Calculated properties

## MgCdTeSe (R3m)
r²SCAN results
ρ_calc: 4.62 g/cm^3
decomposition energy (negative if stable): 65 meV/atom
cohesive energy: 2.85 eV atom⁻¹

## ZrTi2N2 (R-3m)
r²SCAN results
ρ_calc: 5.79 g/cm^3
decomposition energy (negative if stable): 62 meV/atom
cohesive energy: 6.53 eV atom⁻¹
D(E_F): 0.37 per eV per atom

## perovskite bismuth indate (Pna2_1, orthorhombic), (100) facet
r²SCAN results
r2SCAN molecular adsorption energy of H2: -0.08 eV

## alpha-quartz-type beryllium difluoride
r2SCAN+rVV10 results
calculated E_gap: 9.5 eV

## In3Ni2 (P-3m1, trigonal), (0001) facet, treated as non-magnetic
r²SCAN results
surface formation energy: 1.2 J/m^2

## Cs3O4 (P-1, triclinic)
r2SCAN+rVV10 results
ρ_calc: 4.60 g/cm^3
decomposition energy (negative if stable): 25 meV/atom
cohesive energy: 3.08 eV atom⁻¹
D(E_F): 0.35 per eV per atom

## Pt5La (P6/mmm, hexagonal), (10-10) facet
r²SCAN results
work function: 3.2 eV

## Fe3MnP2 (Pm, monoclinic), (210) facet
r²SCAN results
*COOH adsorption energy ΔE from r2SCAN: -1.74 eV
*HCOO adsorption energy ΔE from r2SCAN: -2.34 eV
adsorption energy of COOH relative to that of HCOO at the r²SCAN level: 0.604 eV

## Sn3InNb12 (Pmmm, orthorhombic), (110) facet
r²SCAN results
surface formation energy: 2.1 J/m^2

## Sc2Ge2O7 (Fd-3m), Zr on Sc's site
the study of a defect in HSE06 (with r2SCAN's lattice and size correction) results
HSE06 defect acceptor level above the VBM: 5.21 eV
HSE06-calculated depth ΔE of the deepest defect level from the closer of E_c and E_v: 0.79 eV
dopant donor level below the CBM (HSE06): 0.79 eV

## Pd4GaSi (Pmc21)
r²SCAN results
G: 47 GPa
elastic modulus: 128 GPa

## ReCa4N4 (P-1, triclinic), (-112) facet
r²SCAN results
surface formation energy: 0.7 J/m^2

## AgC3O3N2H3S (P21/c)
r2SCAN+D4 results
calculated E_gap: 3.6 eV

## Ni15TiSi24 (P3m1, trigonal)
r²SCAN results
ρ_calc: 5.06 g/cm^3
decomposition energy (negative if stable): 83 meV/atom
cohesive energy: 5.00 eV atom⁻¹
D(E_F): 0.27 per eV per atom

## LaGe (lanthanum monogermanide) (Cmcm, orthorhombic), (010) facet
r²SCAN results
work function: 2.0 eV

## PtRu3 (Pm-3m, cubic)
r²SCAN results
ρ_calc: 14.87 g/cm^3
decomposition energy (negative if stable): 82 meV/atom
cohesive energy: 6.08 eV atom⁻¹
D(E_F): 1.09 per eV per atom